Q: What does r²SCAN give for the (10-10) surface plane of La$_{3}$PdGa$_{3}$Ge$_{2}$ (lanthanum palladium gallium germanide) [P-62m, no. 189] (18.8 Å thin film)?
A: The surface formation energy is 0.8 J m⁻².

Task: estimate the MS-B86bl result for the (10-10) surface plane of Y-Zn-Ga compound Y$_{3}$ZnGa$_{2}$ [P-3m1, no. 164] (12.9 Å thin film).
Answer: density of electronic states g(E) within roughly 0.2 eV on either side of the Fermi level 0.700 states/eV per atom

Task: estimate the LDA result for the (110) surface plane of Fe-Co-Ni compound FeCo$_{6}$Ni$_{2}$ [Immm, no. 71] (9.3 Å thin film) (remark: doubtful: it includes the strain energy of another functional's geometry).
Answer: surface formation energy 3.5 J m⁻²

Q: What does rMS-RPBEl give for a (0001) surface slab of Co-Pd compound CoPd (parent-cubic {111} orientation, thickness of about 8 Å, with replacement of the outermost palladium by ruthenium)?
A: The net magnetic moment μ is 1.2 μB per atom.

Task: estimate the r²SCAN result for In2Ga2NAs3 [Pmm2].
Answer: theoretical band gap E$_{g}$ 0.0 eV

Q: What does r2SCAN+rVV10 give for a neutral Ca-on-Ir antisite in CaMg4Ir [Pmma] (24-atom cell, from the pure elements) (remark: doubtful: it includes the strain energy of another functional's geometry)?
A: The formation energy E$_{f}$ is 3.2 eV.

Q: What does r2SCAN+rVV10 give for the (110) surface plane of Ta-Mn-Fe-Sn compound TaMnFeSn [F-43m, no. 216] (12.9 Å thin film)?
A: The WF is 4.6 eV.

Q: What does HSE12+SOC give for the (100) surface plane of Hf$_{2}$Zr$_{2}$Nb$_{3}$N$_{7}$ (hafnium zirconium niobium nitride) [C2/m, no. 12] (9.9 Å thin film)?
A: The WF is 3.0 eV.